First-principles data

According to r²SCAN, Sr2Ti3O8 [Cmm2, orthorhombic] has a density ρ of 4.82 g/cm^3, a signed distance to the hull of all other phases (positive above) of 33 meV atom⁻¹ and a cohesion energy of 6.50 eV/atom. According to r²SCAN, W2B (ditungsten boride) [I4/mcm, tetragonal] has a density ρ of 17.09 g/cm^3, a signed distance to the hull of all other phases (positive above) of -13 meV atom⁻¹, a cohesion energy of 7.64 eV/atom and a Fermi-level density of states of 0.54 per eV per atom. In the lab, it shows a density of 17.09 g/cm³. At the r²SCAN+rVV10 level, ErSi (erbium monosilicide) [Pnma, orthorhombic] shows a density ρ of 7.87 g/cm^3, a signed distance to the hull of all other phases (positive above) of -71 meV atom⁻¹ and a Fermi-level density of states of 0.42 per eV per atom. Measurements on it find a density of 7.874 g/cm³ (FeB type, X-ray). At the r²SCAN+rVV10 level, Na2PdH2 [I4/mmm, tetragonal] shows a density ρ of 3.71 g/cm^3, a signed distance to the hull of all other phases (positive above) of -36 meV atom⁻¹, a cohesion energy of 2.58 eV/atom and a Fermi-level density of states of 0.07 per eV per atom. At the r²SCAN+D4 level, GaIrSe3 [R3m, rhombohedral] shows a density ρ of 7.45 g/cm^3 and a signed distance to the hull of all other phases (positive above) of 32 meV atom⁻¹. At the r²SCAN level, SrZrO3 (strontium zirconate) [Pnma, orthorhombic] shows a density ρ of 5.43 g/cm^3, a signed distance to the hull of all other phases (positive above) of -38 meV atom⁻¹ and a cohesion energy of 6.79 eV/atom. In the lab, it shows a density of 5.48 g/cm³. According to r²SCAN+rVV10, HgCd2SeS2 [P3m1] has a density ρ of 5.98 g/cm^3, a signed distance to the hull of all other phases (positive above) of 28 meV atom⁻¹ and a cohesion energy of 2.62 eV/atom. According to r²SCAN, BeAlF5 [C2/c, monoclinic] has a density ρ of 2.91 g/cm^3, a signed distance to the hull of all other phases (positive above) of 5 meV atom⁻¹ and a cohesion energy of 5.39 eV/atom.